Simulation summary

We ran HSE06 hybrid DFT on Ga2Cu2GeO6 (space group C2/m, No. 12) (pressurized to 9 GPa) (remark: without LO-TO splitting) and found that its ω_max(Γ) is 768 cm^-1.
When Cd2STe (space group P-4m2) (+3.6% uniaxial strain along [100], other dimensions held) is calculated with TASK, the calculated electronic band gap is 1.65 eV.
When Ru2NbTa (space group Imma, No. 74) is calculated with PET-OMAD-S (machine-learned potential), the ΔEf is -0.25 eV per atom.
We ran r²SCAN+D3(BJ) on 1T-SiTe2 (uniaxial strain ∥ [11-20]: +2%, transverse dimensions constant) and found that its softest optical mode frequency at q = 0 (negative if unstable) is 78.79 cm^-1.